Simulation summary

an adatom of Pt on free-standing monolayer PdSe2 (pentagonal) was studied in HSE06 (remark: the same atoms are lower as another defect; depends on the cell's size; a hybrid suits the metal reservoir poorly; not checked against measurements), where its E^f[D^0] with fcc Pt as the Pt reservoir equals 1.84 eV.